BeSb2 (space group P-3m1) was studied in DFT-r2SCAN, where its E_f equals 0.09 eV atom⁻¹.

lithium cobalt vanadate (space group Imma) was studied in r2SCAN+U, where its E_f equals -2.14 eV atom⁻¹.

TlBCl4 (space group P-1) (compare: structure) was studied in LDA against the same structure, where its LDA energy above the lower-energy polymorph in the trial report equals 86 meV per atom.

Within r2SCAN+rVV10, Fe₂VS₄ (space group Fdd2) is found to have an E_f of -0.76 eV atom⁻¹.

CrHfF₆ (space group I4/mmm) was studied in r2SCAN+U, where its E_f equals -3.54 eV atom⁻¹.

Within DFT-r2SCAN, MnNi3 (space group P63/mmc) is found to have a theoretical density of 8.51 g/cm^3, an E_compound − E_competing phases of 32 meV per atom, a cohesive energy of 4.47 eV atom⁻¹ and a density of states at the Fermi level of 0.65 per eV per atom.

Within r2SCAN+U, NiMnF₆ (space group P-31c) is found to have a site magnetic moment (max.) of 2.55 μ_B and an energy by which FM order is favored over the best competing order of 3.6 meV per magnetic atom.

CaLuPt2P2 (space group P63/mmc) was studied in DFT-r2SCAN, where its net spin moment equals 0.00 μ_B/atom.

Within DFT-r2SCAN, ThGeTe (space group Pnma) is found to have an E_f of -1.10 eV atom⁻¹.

Within DFT-r2SCAN, Gd₂CCl (space group R-3m) is found to have an atomic volume of 20.3 Å3/atom.

RbBe₂CN₃ (space group C2) was studied in r2SCAN+rVV10, where its B_0 equals 76 GPa.

Within HSEsol, SrAg₂SnSe₄ (space group P3₁21) is found to have a calculated band gap of 1.43 eV.

CaHfN₂ (space group R-3m) was studied in DFT-HSE06, where its calculated smallest direct gap equals 2.31 eV.

KAgAc₂Se₄ (space group R-3m) was studied in DFT-r2SCAN, where its atomic volume equals 31.1 Å3/atom.

UBC (space group Cmcm) was studied in DFT-PBEsol, where its PBEsol E_g of the non-f bands at the Hubbard-I valence equals 0.0 eV.

Within DFT-r2SCAN, Al₂SnAs₂Se (space group R3m) is found to have a net spin moment of 0.00 μ_B/atom.